{"formula": "O10Sn2Ti3 (110) surface", "sg": "P-421m, no. 113", "xc": "r2SCAN+rVV10", "semilocal ionisation energy [eV]": 7.58, "semilocal electron affinity [eV]": 5.19}
{"formula": "CsMg4P3 (100) surface", "sg": "P4/mmm, no. 123", "case": "against: water", "xc": "r2SCAN+rVV10", "semilocal ionisation energy [eV]": 5.13, "semilocal electron affinity [eV]": 3.44}
{"formula": "BiNa3O4 (10-1) surface", "sg": "P2/c, no. 13", "case": "atoms: as cut, against: water", "xc": "r2SCAN+rVV10", "semilocal ionisation energy [eV]": 5.66, "semilocal electron affinity [eV]": 4.00}
{"formula": "MoO6Sc2 (10-10) surface", "sg": "P321, no. 150", "xc": "r2SCAN meta-GGA", "remark": "a learned potential puts a cut that couldn't be used 0.10 J/m² lower", "semilocal ionisation energy [eV]": 8.39, "semilocal electron affinity [eV]": 5.71}
{"formula": "K2ZnF4", "sg": "I4/mmm", "case": "(110) surface", "xc": "r2SCAN+rVV10", "semilocal ionisation energy [eV]": 7.05, "semilocal electron affinity [eV]": 2.00}
{"formula": "AlSiTe (11-20) surface", "sg": "R-3m, no. 166", "xc": "r2SCAN+rVV10", "semilocal ionisation energy [eV]": 4.90, "semilocal electron affinity [eV]": 3.96}
{"formula": "Mg2GaPN4", "sg": "Pc", "case": "(010) surface, against: CdTe", "xc": "r2SCAN+rVV10", "semilocal ionisation energy [eV]": 5.31, "semilocal electron affinity [eV]": 1.32}
{"formula": "B3 BeTe (110) surface", "case": "atoms: as cut, against: water", "xc": "r2SCAN+rVV10", "semilocal ionisation energy [eV]": 5.05, "semilocal electron affinity [eV]": 2.76}
{"formula": "Ba3In2O6 (001) surface", "sg": "I4/mmm, no. 139", "case": "against: water", "xc": "r2SCAN meta-GGA", "semilocal ionisation energy [eV]": 4.43, "semilocal electron affinity [eV]": 3.03}
{"formula": "BeGeP2", "sg": "I-42d", "case": "(110) surface, against: GaP", "xc": "r2SCAN+rVV10", "semilocal ionisation energy [eV]": 5.57, "semilocal electron affinity [eV]": 4.47}
{"formula": "cubic double perovskite AlO6Sr2Ta (100) surface", "xc": "r2SCAN+rVV10", "remark": "from the mean of two faces 2.1 eV apart; about 0.8 eV more on a face of like energy", "semilocal ionisation energy [eV]": 5.28, "semilocal electron affinity [eV]": 1.10}
{"formula": "K2ZnO2", "sg": "Ibam", "case": "(110) surface", "xc": "r2SCAN+rVV10", "semilocal ionisation energy [eV]": 2.06, "semilocal electron affinity [eV]": -0.63}
{"formula": "HoAuTeS", "sg": "P3m1", "case": "(11-20) surface, atoms: as cut", "xc": "r2SCAN+rVV10", "remark": "4f levels left out", "semilocal ionisation energy [eV]": 3.97, "semilocal electron affinity [eV]": 2.77}
{"formula": "ZnInGaO4", "sg": "P21/m", "case": "(001) surface", "xc": "r2SCAN+rVV10", "semilocal ionisation energy [eV]": 6.62, "semilocal electron affinity [eV]": 5.04}
{"formula": "MgGa2SiN4", "sg": "Pmn21", "case": "(110) surface, against: TiO2", "xc": "r2SCAN+rVV10", "remark": "about 0.8 eV more on a face of like energy", "semilocal ionisation energy [eV]": 5.54, "semilocal electron affinity [eV]": 1.77}
{"formula": "F6MgRb2Zn (100) surface", "sg": "Fm-3m, no. 225", "xc": "r2SCAN meta-GGA", "remark": "from the mean of two faces 2.0 eV apart", "semilocal ionisation energy [eV]": 7.19, "semilocal electron affinity [eV]": 0.60}
{"formula": "BrLuO3Ti (001) surface", "sg": "C2/m, no. 12", "case": "atoms: as cut, against: SiC", "xc": "r2SCAN meta-GGA", "semilocal ionisation energy [eV]": 7.08, "semilocal electron affinity [eV]": 3.93}
{"formula": "GeO4Ti (010) surface", "sg": "Cmmm, no. 65", "case": "against: TiO2", "xc": "r2SCAN+rVV10", "semilocal ionisation energy [eV]": 8.21, "semilocal electron affinity [eV]": 6.50}
{"formula": "Hf3SnO8", "sg": "P2", "case": "(100) surface", "xc": "r2SCAN meta-GGA", "semilocal ionisation energy [eV]": 8.17, "semilocal electron affinity [eV]": 3.76}
{"formula": "Sr3Al2O6", "sg": "P21/c", "case": "(100) surface", "xc": "r2SCAN+rVV10", "semilocal ionisation energy [eV]": 3.55, "semilocal electron affinity [eV]": -0.94}
{"formula": "La2OSe2 (100) surface", "sg": "P21/c, no. 14", "xc": "r2SCAN meta-GGA", "remark": "about 0.5 eV more on a face of like energy; a learned potential puts a cut that couldn't be used 0.08 J/m² lower", "semilocal ionisation energy [eV]": 5.04, "semilocal electron affinity [eV]": 2.55}
{"formula": "CsSe3TbZn (100) surface", "sg": "Cmcm, no. 63", "case": "atoms: as cut", "xc": "r2SCAN+rVV10", "remark": "4f levels left out", "semilocal ionisation energy [eV]": 4.81, "semilocal electron affinity [eV]": 2.31}
{"formula": "InGaAl2O6", "sg": "C2/m", "case": "(100) surface", "xc": "r2SCAN+rVV10", "semilocal ionisation energy [eV]": 6.93, "semilocal electron affinity [eV]": 3.73}
{"formula": "As3Sr2Zn2 (010) surface", "sg": "C2/m, no. 12", "xc": "r2SCAN+rVV10", "semilocal ionisation energy [eV]": 3.43, "semilocal electron affinity [eV]": 3.08}